Computed values

Q: What does AM05 give for tetragonal HfZnN₂ [I4₁/amd, tetragonal] (remark: doubtful: it includes the strain energy of another functional's geometry)?
A: The formation enthalpy is -1.16 eV atom⁻¹.

Q: What does optPBE-vdW give for B3 AlP (+1.5% biaxial strain in the (111) plane)?
A: The strain energy is 5.243 meV/atom and the mean in-plane normal stress in the tension-positive convention is 2.652 GPa.

Q: What does DFT (r2SCAN) give for BeZn4Se5 [I-4m2]?
A: The formation enthalpy is -0.85 eV atom⁻¹.

Task: estimate the PET-OMat-S (machine-learned potential) result for orthorhombic Ba₃BrCl₅ [Amm2, orthorhombic].
Answer: V/N 32.1 Å^3/atom

Task: estimate the vdW-DF3-opt2 result for rhombohedral HfLi₂I₆ [R3̄, rhombohedral].
Answer: formation enthalpy -1.39 eV atom⁻¹

Q: What does PET-MAD-S 1.6 (machine-learned potential) give for monoclinic In₂Au₃AgPd₆ [Cm, monoclinic] (remark: without LO-TO splitting)?
A: The highest Γ-point phonon frequency is 180 cm-1.

Q: What does TPSS give for CuAl [P42/mmc] (remark: doubtful)?
A: The N(E) within ~0.2 eV of EF is 0.264 states/eV per atom.

Task: estimate the r2SCAN+rVV10+SOC result for SrCdSn [P63mc].
Answer: N(E) within ~0.2 eV of EF 0.067 states/eV per atom

Task: estimate the DFT (LDA) result for germanane (GeH) [P3̄m1, trigonal] (on the lattice of SiH).
Answer: calculated minimum vertical band gap 1.447 eV

Q: What does r2SCAN+rVV10 give for Rb2CaThTe4 [P2/m]?
A: The harmonic average of the effective mass of holes over crystal directions is 0.568 m_0.

Task: estimate the hybrid DFT (HSE06) result for trigonal GaMgTlCl₆ [P312, trigonal] (remark: without LO-TO splitting).
Answer: highest Γ-point phonon frequency 303 cm-1

Task: estimate the DFT (r2SCAN) result for hexagonal TiGe [P6₃/mmc, hexagonal].
Answer: V/N 17.9 Å^3/atom